Calculated properties

rutile-phase GeO₂ (space group P42/mnm) with 6.25% of the Ge atoms replaced by Ta (2.2×10²¹ cm⁻³), neutral dopants in a periodic supercell, undoped r2SCAN lattice parameters, without SOC by r²SCAN (remark: not checked against measurements; dopant states pin the Fermi level, so the carrier count is an estimate) -> mean energy of the lowest majority-spin Ta d level in the conduction band (above the valence band edge) 3.08 eV, bottom of the lowest majority-spin Ta d level in the conduction band (above the valence band edge) 2.89 eV, top of the lowest majority-spin Ta d level in the conduction band (above the valence band edge) 3.16 eV, filling of the lowest majority-spin Ta d level in the conduction band 92 %, share on Ta of the lowest majority-spin Ta d level in the conduction band 75 %